Compound  Symmetry  System  Functional  Remark  Result
Sc6P3As2Sb  C2/m, #12  neutral missing scandium atom (next to 2 As, 3 P and 1 Sb), 36-atom simulation cell  PBEsol  doubtful: it relaxed to a cell whose proportions differ from the given one's by over 8%  electronic DOS in a window of about ±0.4 eV centered on the Fermi energy 0.289 states/eV per atom
beta-Hf  -  -  LDA (VWN)  -  electronic DOS in a window of about ±0.4 eV centered on the Fermi energy 1.913 states/eV per atom
gupeiite (Fe3Si)  -  indium substituting for silicon, 12.5% In doping  mBEEF  -  electronic DOS in a window of about ±0.4 eV centered on the Fermi energy 0.784 states/eV per atom; spin polarization around the Fermi energy -35.31 %
ZrP  R3m, #160  neutral interstitial zirconium, 28-atom simulation cell  SG4  -  electronic DOS in a window of about ±0.4 eV centered on the Fermi energy 0.372 states/eV per atom